DFT results

1. ordered Hf0.5Ti0.5GeSi (space group F222), 1 + 1 superlattice: revPBE DOS within ~0.4 eV of E_F 0.365 states/eV per atom
2. La2CF (space group R-3m): WC DOS within ~0.4 eV of E_F 0.350 states/eV per atom
3. ordered Hf0.5Zr0.5SeTe (space group Cm), 1 + 1 superlattice: PBE+D3(BJ) DOS within ~0.4 eV of E_F 0.223 states/eV per atom
4. Fe2MnCoPd2Ni2 (space group Pmmm), 1 + 1 superlattice: PBEsol DOS within ~0.4 eV of E_F 0.999 states/eV per atom, spin polarization ratio near the Fermi energy -22.77 %, max. atomic spin moment m_s 3.069 μB
5. Mn2Cu2Cd2AlIn (space group P4mm), 1 + 1 superlattice: PBEsol DOS within ~0.4 eV of E_F 0.507 states/eV per atom, spin polarization ratio near the Fermi energy -23.53 %, max. atomic spin moment m_s 3.186 μB
6. IrPt (space group P-3m1), 2 + 2 superlattice: PBE DOS within ~0.4 eV of E_F 1.428 states/eV per atom
7. ordered PdGe0.5Si0.5 (space group Pmc21): LDA DOS within ~0.4 eV of E_F 0.282 states/eV per atom
8. rock-salt HfC (space group Fm-3m): LDA DOS within ~0.4 eV of E_F 0.150 states/eV per atom
9. CsCl-type LiAg (space group Pm-3m): vdW-DF DOS within ~0.4 eV of E_F 0.293 states/eV per atom, isotropic shear modulus μ (Hill approximation) 19.30 GPa, polycrystalline Young's modulus (Hill) 50.87 GPa, second-order elastic constant C11 57.48 GPa
10. TaNbW2S4Se4 (space group Pm), 2 + 2 superlattice: r2SCAN DOS within ~0.4 eV of E_F 0.399 states/eV per atom
11. TiMo2RuC2 (space group Imm2): r2SCAN DOS within ~0.4 eV of E_F 0.516 states/eV per atom
12. fcc Ir: rSCAN DOS within ~0.4 eV of E_F 0.924 states/eV per atom
13. NiMn (space group P-6m2): PW91 (remark: doubtful) DOS within ~0.4 eV of E_F 1.579 states/eV per atom
14. YNiIr (space group Imma), 1 + 1 superlattice: PBE DOS within ~0.4 eV of E_F 0.822 states/eV per atom
15. ordered Ta0.5Nb0.5WCN (space group Pmm2), 1 + 1 superlattice: LDA DOS within ~0.4 eV of E_F 0.143 states/eV per atom
16. Cr3Si-type Nb3Pt: r2SCAN DOS within ~0.4 eV of E_F 1.052 states/eV per atom
17. cubic Laves phase HfNi2: LDA (VWN) DOS within ~0.4 eV of E_F 0.793 states/eV per atom
18. SrCaCo2O4 (space group P4/mmm), 1 + 1 superlattice: revTPSS DOS within ~0.4 eV of E_F 0.628 states/eV per atom, spin polarization ratio near the Fermi energy -71.60 %, max. atomic spin moment m_s 1.792 μB
19. SrNaIn2 (space group Fm-3m): PBE DOS within ~0.4 eV of E_F 0.530 states/eV per atom
20. Cu2AgIn (space group P4/mmm): WC DOS within ~0.4 eV of E_F 0.267 states/eV per atom, isotropic shear modulus μ (Hill approximation) 34.85 GPa, polycrystalline Young's modulus (Hill) 95.54 GPa, highest zone-center phonon frequency of the computed cell 206.5 cm-1
21. PtNiSi2 (space group Pmn21): WC (remark: doubtful: the average over energy may be far from the value at the Fermi level itself, and can even change the other way) DOS within ~0.4 eV of E_F 0.297 states/eV per atom
22. full-Heusler Cu2MnIn: LAK DOS within ~0.4 eV of E_F 0.298 states/eV per atom, spin polarization ratio near the Fermi energy -15.09 %, max. atomic spin moment m_s 3.959 μB
23. ordered Hf0.5Ti0.5B (space group Pmc21): PBEsol DOS within ~0.4 eV of E_F 0.526 states/eV per atom
24. VNbCN (space group Pm): LDA DOS within ~0.4 eV of E_F 0.605 states/eV per atom
25. TaVNb2N4 (space group Pmm2), 1 + 1 superlattice: PBE DOS within ~0.4 eV of E_F 0.137 states/eV per atom
26. A15 Mo3Ge (space group Pm-3n): LDA DOS within ~0.4 eV of E_F 0.467 states/eV per atom
27. NiPdGe2 (space group P21/m), 1 + 1 superlattice: PBE DOS within ~0.4 eV of E_F 0.338 states/eV per atom
28. ordered Hf1.5Zr1.5O (space group P321), 1 + 1 superlattice: PBEsol DOS within ~0.4 eV of E_F 0.613 states/eV per atom
29. face-centered cubic Pt: PBE DOS within ~0.4 eV of E_F 1.545 states/eV per atom
30. W2CrMoN4 (space group P-3m1), 1 + 1 superlattice: PBE (remark: doubtful) DOS within ~0.4 eV of E_F 0.479 states/eV per atom
31. La2MnCoSiGe (space group Pmm2), 1 + 1 superlattice: PBEsol (remark: doubtful: the average over energy may be far from the value at the Fermi level itself, and can even change the other way) DOS within ~0.4 eV of E_F 0.872 states/eV per atom, spin polarization ratio near the Fermi energy -17.18 %
32. Ba2AgAuBi2 (space group P-6m2), 1 + 1 superlattice: optB88-vdW DOS within ~0.4 eV of E_F 0.097 states/eV per atom